{"compound": "D022 vanadium trialuminide", "system": "Sn atom occupying an Al lattice site (site 2 of 2), site fraction 1/27", "method": "r2SCAN+SOC", "remark": "doubtful: the average over energy may be far from the value at the Fermi level itself, and can even change the other way", "DOS within ~0.4 eV of EF [states/eV per atom]": 0.220}
{"compound": "SrSnO3", "space_group": "Imma", "system": "Ca substituting for Sr, 1 in 6", "method": "HSE06", "remark": "doubtful: it includes the strain energy of another functional's geometry", "substitutional energy [eV]": 0.09}
{"compound": "AgAu3Pd3", "space_group": "#176", "method": "EAM (force field)", "bulk modulus B [GPa]": 168}
{"compound": "CuMoTi", "space_group": "#129", "method": "PBEsol", "remark": "without LO-TO splitting", "highest Γ-point phonon frequency [1/cm]": 292}
{"compound": "Ni7Fe2", "space_group": "#162", "system": "Co atom occupying a Ni lattice site (next to 6 Fe and 6 Ni), site fraction 1/21", "method": "HSEsol", "remark": "doubtful: the cells may be in different spin or electronic states, so their differences needn't come from the stated change", "DOS within ~0.4 eV of EF [states/eV per atom]": 0.361, "spin polarization around the Fermi energy [%]": -46.17, "net magnetic moment of the simulation cell (spin only) [μ_B]": 35.99, "maximum local spin moment [μ_B]": 3.270}
{"compound": "Au3Ag2Sn2", "space_group": "C2/m", "system": "(001) surface, 12.7 Å film", "method": "PBEsol", "mean nearest-neighbor separation [Å]": 2.750, "separation of the film's two opposite outermost atomic planes [Å]": 10.92, "smallest interatomic separation [Å]": 2.648}
{"compound": "Al2CoRh2MnTi2", "space_group": "#115", "method": "r2SCAN", "remark": "doubtful: the average over energy may be far from the value at the Fermi level itself, and can even change the other way", "DOS within ~0.4 eV of EF [states/eV per atom]": 0.413}
{"compound": "Ga2La5", "space_group": "#15", "method": "r2SCAN+D3(BJ)", "formation energy [eV per atom]": -0.39}
{"compound": "Sb6S2Te7", "space_group": "C2/m", "system": "(100) surface, 8.3 Å film", "method": "HSE12", "ionization energy [eV]": 5.21}
{"compound": "AgNiSe3", "space_group": "#12", "system": "(010) face, 11.6 Å thick film", "method": "HSE06", "E_vac − EF [eV]": 5.20}
{"compound": "Bi2AuSb", "space_group": "#166", "system": "(10-10) face, 5.0 Å thick film", "method": "r2SCAN", "mean nearest-neighbor separation [Å]": 2.823, "separation of the film's two opposite outermost atomic planes [Å]": 4.134, "smallest interatomic separation [Å]": 2.686}
{"compound": "MoNi2Zn", "space_group": "P4/mmm", "system": "(110) surface, 7.4 Å film", "method": "PET-OMat-S (machine-learned potential)", "surface formation energy [J/m²]": 2.16}
{"compound": "Cu3Ag7", "space_group": "#99", "system": "(110) face, 6.0 Å thick film", "method": "HSE06", "remark": "doubtful", "DOS within ~0.2 eV of EF [states/eV per atom]": 0.251}
{"compound": "Bi3Sc8AsTe4", "space_group": "#166", "method": "vdW-DF", "DOS within ~0.4 eV of EF [states/eV per atom]": 0.586}
{"compound": "In5GaSe3S3", "space_group": "P3m1", "system": "Si substituting for Ga, 1 in 4", "method": "revPBE0", "computed energy gap between occupied and unoccupied states [eV]": 0.000}
{"compound": "W3Fe", "space_group": "#225", "method": "r2SCAN+rVV10", "total magnetic moment per atom [μB per atom]": 0.53}
{"compound": "MnSc3S6", "space_group": "#146", "system": "La atom occupying a Sc lattice site (site 1 of 3), site fraction 1/9", "method": "r2SCAN", "substitutional energy [eV]": -0.35}
{"compound": "Ag14GaSn", "space_group": "Amm2", "system": "neutral Ag vacancy (site 5 of 7), 32-atom cell", "method": "r2SCAN", "DOS within ~0.4 eV of EF [states/eV per atom]": 0.291}
{"compound": "Ni2La3Ge2", "space_group": "#71", "system": "(100) face, 8.5 Å thick film", "method": "SevenNet-l3i5 (machine-learned potential)", "surface formation energy [J/m²]": 0.86}
{"compound": "Y2Mg6Ca", "space_group": "#162", "system": "neutral vacancy on the Ca sublattice, 54-atom supercell, elemental reference states", "method": "HSE06", "remark": "doubtful: it includes the strain energy of another functional's geometry", "formation energy E_f [eV]": 1.18}
{"compound": "cubic Hf3N4", "space_group": "I-43d", "system": "Mn substituting for Hf, 1 in 12", "method": "r2SCAN", "remark": "doubtful: the moment doesn't fit the electron count, so bands are partly filled on this k-mesh", "net magnetic moment of the simulation cell (spin only) [μ_B]": 3.942, "maximum local spin moment [μ_B]": 3.495}
{"compound": "Ga2Zn6Mg", "space_group": "#71", "method": "BLYP", "remark": "doubtful: it includes the strain energy of another functional's geometry", "formation energy [eV per atom]": 0.07}
{"compound": "Hg3S2Se", "space_group": "#156", "system": "(11-20) face, 8.4 Å thick film", "method": "r2SCAN", "remark": "doubtful: the cells may differ in a second way, such as a distortion that only some of them made, so their differences needn't come from the stated change", "computed minimum direct band gap [eV]": 0.933}
{"compound": "In", "space_group": "P63/m", "system": "(10-11) surface, 8.2 Å film", "method": "PBEsol", "DOS within ~0.2 eV of EF [states/eV per atom]": 0.418}